First-principles data

Al2 As1 Ga1 Sb2 in P3m1 ((0001) biaxial strain, ε = -1.5%) was studied in GW (G0W0@PBE), where its computed E_g equals 0.8 eV. Cl6 Cs2 In1 Li1 in P4/mmm (ε_biax = +1.6% in the (001) plane, all other strains zero) was studied in HSE06@PBE, where its computed E_g equals 2.4 eV. Al3 As1 P2 in P3m1 (+0.75% [0001] uniaxial strain) was studied in DFT (PBEsol), where its computed E_g equals 1.2 eV. Within DFT (PBE), lanarkite (Pb2SO5) (-2% [010] uniaxial strain) is found to have a computed E_g of 3.2 eV. Within DFT (LDA), Mg2SnSiAs4 in I-4 is found to have a computed E_g of 1.1 eV. tantalum dioxyfluoride (TaO2F) in P4/mmm (under uniaxial strain of +1.5% in the [110] direction, other dimensions fixed) was studied in HSE06@PBE, where its computed E_g equals 3.3 eV. Measurements on unstrained TaO2F (Pm-3m) find an optical gap of 4.1 eV (powder, diffuse reflectance). Within optB88-vdW, Hg1 Pb1 Se2 in P-6m2 is found to have a computed E_g of 0.0 eV. Within DFT (r2SCAN), Ge2 S5 Sb2 in Cm ((001) biaxial strain, ε = +1%) is found to have a computed E_g of 0.2 eV. Al1 Co2 Pt1 in Pmmm was studied in WC, where its computed E_g equals 0.0 eV. Within DFT (PBE), Ge4WPbO8 in P2/m is found to have a computed E_g of 0.0 eV. SrHfNi2Ga2 in Imm2 (at 0.5 GPa) was studied in optB88-vdW, where its computed E_g equals 0.0 eV. Within DFT (LDA), Al2PSb in R3m is found to have a computed E_g of 0.3 eV.